DFT results

| compound | symmetry | case | method | result |
|---|---|---|---|---|
| orthorhombic Ba₂PtCu | Amm2, #38 | - | PET-OMAD-S (machine-learned potential) | lowest optical phonon at the zone centre (negative if imaginary) 63.00 cm⁻¹ |
| rhombohedral GeMoF₆ | R3̄, #148 | - | DFT (PBEsol) | density of states within about 0.2 eV of the Fermi level 0.879 states/eV per atom; spin polarisation near the Fermi level 100 %; shear modulus (Hill average) 11.28 GPa; Young's modulus (Hill average) 24.36 GPa; elastic constant C11 21.71 GPa; elastic constant C12 -5.99 GPa |
| cubic ordered Mg₂Si₀.₅Ge₀.₅O₄ | F4̄3m, #216 | +0.75% biaxial strain in the (001) plane | hybrid DFT (HSE06) | calculated smallest direct gap 5.907 eV; energy relative to the unstrained cell 1.048 meV/atom; mean in-plane stress, positive in tension 2.510 GPa |
| rhombohedral Ba₄BiO₆ | R3̄c, #167 | - | DFT (PBEsol) | elastic constant C33 173.0 GPa; elastic constant C44 34.58 GPa; Poisson's ratio (Hill average) 0.311; longitudinal speed of sound in a polycrystal 4.192 km/s; transverse speed of sound in a polycrystal 2.195 km/s; elastic Debye temperature 276.0 K |
| orthorhombic MgGa₂GeN₄ | Pmm2, #25 | - | PET-OMAD-S (machine-learned potential) | shear modulus (Hill average) 86.82 GPa; Young's modulus (Hill average) 220.3 GPa; Poisson's ratio (Hill average) 0.269; longitudinal speed of sound in a polycrystal 7.260 km/s; transverse speed of sound in a polycrystal 4.084 km/s; elastic Debye temperature 596.6 K |
| CoCu | Pm-3m | - | DFT (PBEsol) | volume 10.9 Å³/atom |
| orthorhombic BaPdS₂ | Cmcm, #63 | -2% biaxial strain in the (001) plane | hybrid DFT (HSE06) | mean electron effective mass 0.52 m_e |
| rhombohedral Ba₄HfSn₂RuO₁₂ | R3̄m, #166 | - | hybrid DFT (HSE06) | calculated band gap 2.31 eV |